Simulation summary

1. rutile GeO2 (P42/mnm, tetragonal), copper substituting for germanium, charge -1, spin 1, about D2h symmetry, nucleus: Ge with 6 O at 1.84 to 1.92 Å, 2.85 Å from the atom with the most spin, mean of 2 alike: DD-PBE0 on HSE06 geometries (remark: the isotropic part lacks core polarization) isotropic hyperfine coupling A_iso of the ⁷³Ge nucleus 4.82 MHz, ⁷³Ge dipolar hyperfine constant T (A∥ = a_iso + 2T) 0.07 MHz
2. alpha-Ge, divacancy (V_Ge–V_Ge), at the measured lattice, charge -1, spin 1/2, about Cs symmetry, nucleus: Ge with 4 Ge at 2.45 to 2.50 Å, 2.5 Å from the atom with the most spin, mean of 2 alike, the higher in isotropic coupling's size of 2 such: r2SCAN on HSE06 geometries (remark: this charge is never the stable one; may be spin-contaminated; the isotropic part lacks core polarization) isotropic hyperfine coupling A_iso of the ⁷³Ge nucleus -15.7 MHz, ⁷³Ge dipolar hyperfine constant T (A∥ = a_iso + 2T) -2.61 MHz
3. zinc-blende SiGe (F-43m), interstitial Si, an ordered alloy, charge +1, spin 1/2, about C1 symmetry, nucleus: Ge with 3 Si at 2.37 to 2.44 Å and 1 Ge at 2.49 Å, 3.5 Å from the atom with the most spin: DD-PBE0 on HSE06 geometries (remark: this charge is never the stable one; sensitive to the k-mesh; the isotropic part lacks core polarization) isotropic hyperfine coupling A_iso of the ⁷³Ge nucleus -18.0 MHz, ⁷³Ge dipolar hyperfine constant T (A∥ = a_iso + 2T) -5.79 MHz